{"compound": "AlP", "space_group": "C2/m, monoclinic", "method": "GFN1-xTB (tight binding)", "volume [Å³ per atom]": 22.8}
{"compound": "InAl2As3", "space_group": "P3m1", "system": "neutral Al vacancy (site 2 of 2), 24-atom cell", "method": "PBE+rVV10L", "remark": "doubtful", "net spin moment of the cell [μB]": 0.480, "largest spin moment on one atom [μB]": 0.042}
{"compound": "AuInSn", "space_group": "C2/m, monoclinic", "method": "LDA (VWN)", "density of states within about 0.2 eV of the Fermi level [states/eV per atom]": 0.388}
{"compound": "(100)-oriented InGa2Al2P5 surface", "space_group": "Imm2, orthorhombic", "system": "7.8 Å film", "method": "PBE+D3", "electron affinity [eV]": 4.11}
{"compound": "In2GaAs3", "space_group": "P3m1, trigonal", "system": "neutral As vacancy (VAs) (next to 3 Ga and 1 In), 24-atom cell", "method": "r²SCAN", "mean outward shift of the defect site's first shell of neighbours [Å]": -0.096, "largest shift of a host atom [Å]": 0.776}
{"compound": "orthorhombic Ba2SiO4", "system": "La-for-Ba substitution (LaBa) (20-fold site), 1 in 8", "method": "PBEsol+D3", "computed widest gap near the Fermi level [eV]": 4.292, "computed gap between filled and empty levels [eV]": 0.078}
{"compound": "(100)-oriented WMo5 surface", "space_group": "P2/m, monoclinic", "system": "5.4 Å film", "method": "DFT-LDA", "work function [eV]": 3.77}
{"compound": "(010)-oriented WMo2 surface", "space_group": "Fmmm, orthorhombic", "system": "8.9 Å film", "method": "GGA-PBEsol", "density of states within about 0.2 eV of the Fermi level [states/eV per atom]": 0.920}
{"compound": "PdTe2", "system": "thin (10-10)-oriented layer, about 10 Å thick, with Se for the outermost Te", "method": "GGA-PBEsol", "density of states within about 0.2 eV of the Fermi level [states/eV per atom]": 0.434}
{"compound": "TiSb2", "space_group": "I4/mcm", "system": "Sn substituting for Sb, 1 in 16", "method": "DFT-LDA", "substitution energy [eV]": 0.21}
{"compound": "(010)-oriented Sc2Pt3Si2 surface", "space_group": "Pbam, orthorhombic", "system": "13.0 Å film", "method": "optB88-vdW", "remark": "doubtful: it includes the strain energy of another functional's geometry", "surface energy [J/m²]": 1.96}
{"compound": "Na4SnS4", "space_group": "P-42_1c, tetragonal", "method": "SevenNet-l3i5+D3(BJ) (machine-learned potential)", "volume [Å³ per atom]": 22.9}